| Formula | Case | Functional | Result |
|---|---|---|---|
| transition state in the aqueous cleavage of the Ge-Si bond of GeH2(SiH3)-SiH3 (a cluster model of SiGe) by HF | 3 further explicit waters, etchant at 1 mol/L, direct path with no adduct; at this point: Ge-F forms, Ge-O forms, Ge-Si breaks and H transfer | ωB97M-V/SMD//B3LYP-D4 | Wiberg bond order between the central Ge and the leaving Si 0.15; intrinsic atomic orbital partial charge on the central germanium atom 0.66 e; IAO charge on the leaving Si -0.08 e; WBI of the forming Ge–F bond 0.53 |
| the intermediate in the aqueous cleavage of the Ge-Si bond of Ge(SiH3)3-SiH3 (a cluster model of SiGe) by F⁻ | 3 further explicit waters, etchant at 1 mol/L, direct path with no adduct; at this point: with the bond broken and a new group on the center | ωB97M-V/SMD//B3LYP-D4 | Wiberg bond order between the central Ge and the leaving Si 0.06; intrinsic atomic orbital partial charge on the central germanium atom 0.30 e; IAO charge on the leaving Si -0.23 e; Ge-F Wiberg bond order (new bond) 0.48 |
| first transition state in the aqueous cleavage of the Ge-Si bond of GeH-Si at a corner of a ten-atom cage cut from silicon and capped with H, as on a (111) face, with Si elsewhere (a cluster model of SiGe) by water | 3 further explicit waters, in pure water, direct path with no adduct; at this point: Ge-O forms and Ge-Si breaks | ωB97M-V/SMD//B3LYP-D4 | Wiberg bond order between the central Ge and the leaving Si 0.35; intrinsic atomic orbital partial charge on the central germanium atom 0.37 e; IAO charge on the leaving Si -0.20 e; WBI of the forming Ge–O bond 0.48 |
| second transition state in the aqueous oxidation of the Ge-Si bond of Ge(SiH3)(OH)2-SiH3 (a cluster model of SiGe) by peracetic acid | 3 further explicit waters, etchant at 1 mol/L, multistep oxidation; at this point: Si-O forms and Ge-O breaks | ωB97M-V/SMD//B3LYP-D4 | Wiberg bond order between the central Ge and the leaving Si 0.91; intrinsic atomic orbital partial charge on the central germanium atom 0.80 e; IAO charge on the leaving Si 0.50 e |
| SiGe cluster model Ge(SiH₃)(OH)₂-SiH₃ at the first transition state of its NH₃-facilitated Ge–Si hydrolysis in water | 3 further explicit waters, etchant at 1 mol/L, associative path; at this point: Ge-O forms and H transfer | ωB97M-V/SMD//B3LYP-D4 | Wiberg bond order between the central Ge and the leaving Si 0.94; intrinsic atomic orbital partial charge on the central germanium atom 0.83 e; IAO charge on the leaving Si 0.42 e; WBI of the forming Ge–O bond 0.15 |
| first transition state in the aqueous oxidation of the Ge-Si bond of Ge(OSiH3)(SiH3)2-SiH3 (a cluster model of SiGe under its native oxide) by peracetic acid | 3 further explicit waters, etchant at 1 mol/L, multistep oxidation; at this point: Si-O forms and H transfer | ωB97M-V/SMD//B3LYP-D4 | Wiberg bond order between the central Ge and the leaving Si 0.89; intrinsic atomic orbital partial charge on the central germanium atom 0.23 e; IAO charge on the leaving Si 0.61 e |
| TS2 structure for aqueous-phase Ge–Si scission of Ge(OH)₂F-SiH₃ (a molecular model of SiGe) by the HF₂⁻ anion | 3 further explicit waters, etchant at 1 mol/L, associative path; at this point: Ge-F forms and H transfer | ωB97M-V/SMD//B3LYP-D4 | Wiberg bond order between the central Ge and the leaving Si 0.90; intrinsic atomic orbital partial charge on the central germanium atom 1.39 e; IAO charge on the leaving Si 0.41 e; WBI of the forming Ge–F bond 0.16 |
| 2nd TS of Ge-Si scission in SiGe wet etching (etchant HF, water solvent, cluster model Ge(SiH₃)₂F-SiH₃) | 3 further explicit waters, etchant at 1 mol/L, associative path; at this point: Ge-Si breaks and H transfer | ωB97M-V/SMD//B3LYP-D4 | Wiberg bond order between the central Ge and the leaving Si 0.06; intrinsic atomic orbital partial charge on the central germanium atom 0.92 e; IAO charge on the leaving Si -0.16 e |
| the intermediate in the aqueous cleavage of the Ge-Si bond of GeHF2-SiH3 (a cluster model of SiGe) by water | 3 further explicit waters, in pure water, associative path; at this point: adduct | ωB97M-V/SMD//B3LYP-D4 | Wiberg bond order between the central Ge and the leaving Si 0.94; intrinsic atomic orbital partial charge on the central germanium atom 1.09 e; IAO charge on the leaving Si 0.40 e; Ge-O Wiberg bond order (new bond) 0.65 |
| TS1 for Ge–Si cleavage by HF in the SiGe cluster model GeH(SiH₃)(OH)-SiH₃ in aqueous solution | 3 further explicit waters, etchant at 1 mol/L, associative path; at this point: Ge-F forms and 4 H transfers | ωB97M-V/SMD//B3LYP-D4 | Wiberg bond order between the central Ge and the leaving Si 0.97; intrinsic atomic orbital partial charge on the central germanium atom 0.50 e; IAO charge on the leaving Si 0.44 e; WBI of the forming Ge–F bond 0.22 |
| second transition state in the aqueous oxidation of the Ge-Si bond of Ge(GeH3)(SiH3)(OH)-SiH3 (a cluster model of SiGe) by HO2⁻ | 3 further explicit waters, etchant at 1 mol/L, multistep oxidation; at this point: Ge-Si breaks | ωB97M-V/SMD//B3LYP-D4 | Wiberg bond order between the central Ge and the leaving Si 0.25; intrinsic atomic orbital partial charge on the central germanium atom 0.10 e; IAO charge on the leaving Si 0.91 e |
| first intermediate in the aqueous oxidation of the Ge-Si bond of Ge(OH)3-SiH3 (a cluster model of SiGe) by HO2⁻ | 3 further explicit waters, etchant at 1 mol/L, multistep oxidation; at this point: with the bond whole | ωB97M-V/SMD//B3LYP-D4 | Wiberg bond order between the central Ge and the leaving Si 0.82; intrinsic atomic orbital partial charge on the central germanium atom 1.22 e; IAO charge on the leaving Si 0.59 e |